Formula  Symmetry  System  Theory  Remark  Result
MnRh$_2$  C2/m  using the MnPd$_2$ cell parameters  r2SCAN  -  magnetic moment per atom 1.26 μB per atom
CuAl2-type diiron boride  -  external pressure of 8 GPa  PET-OMat-S (machine-learned potential)  -  wavenumber of the lowest-lying optical phonon at the Brillouin zone centre (negative if imaginary) 116.1 cm-1
Zr$_3$Te$_5$Se  R3  -  vdW-DF-cx  -  enthalpy of formation -0.97 eV/atom
W2Si  I4/mcm  -  HSE06  -  computed VBM–CBM gap 0.00 eV
Sc$_3$AgZn$_3$Si$_2$  P$\bar{6}$2m  -  PET-MAD-S 1.6 (machine-learned potential)  without LO-TO splitting  top zone-centre optical mode 313 cm-1
ordered TiS$_{0.5}$Se$_{1.25}$Te$_{0.25}$  P3m1  -  r²SCAN+rVV10  -  wavenumber of the lowest-lying optical phonon at the Brillouin zone centre (negative if imaginary) 19.77 cm-1
SiBr3  R-3  at 3 GPa  GW (G₀W₀@HSE06)  -  computed E$_g$ (direct) 6.674 eV
Zn6SeSTe4  I222  -  HSE06  -  V/N 23.8 Å3/atom